compound; symmetry; functional; remark; result
BaMoSe₃; P6₃/mmc, hexagonal; optPBE-vdW; -; formation energy -1.07 eV per atom
SrPbTeO₆; P312, trigonal; MACE-MPA-0 (machine-learned potential); -; "C44 31.20 GPa; ν_H 0.294; longitudinal sound speed in the polycrystalline material 4.656 km s⁻¹; aggregate shear-wave velocity V_S 2.515 km s⁻¹; Debye temperature (elastic) 331.5 K"
BaCa₃O₄; Pm-3m, cubic; rigid-ion Morse (force field); -; volume 15.5 Å^3/atom
NaBiS2; Pm; r2SCANh; doubtful: it includes the strain energy of another functional's geometry; total energy with respect to the R3m configuration with 40% unlike-atom pairs 47.90 meV atom⁻¹
Ga6SbN2As5; Cm; HSE06; -; calculated band-gap energy 0.51 eV
Pd₂GeS₆; C2/m, monoclinic; rev-vdW-DF2; -; "onset energy of strong light absorption (abs. coeff. 10/μm) 1.169 eV; reflectivity R(λ = 589 nm) 53.01 %; real part of the complex refractive index at 589 nm 3.974; k (589 nm) 3.015; real part of the complex refractive index at 193 nm 2.007; k (193 nm) 1.573"
Ag₂InAlSSe₃; P1, triclinic; r²SCAN; -; volume 25.3 Å^3/atom
Ba₃Nb₂SnO₉; P-3m1, trigonal; r²SCAN; -; calculated band-gap energy 0.00 eV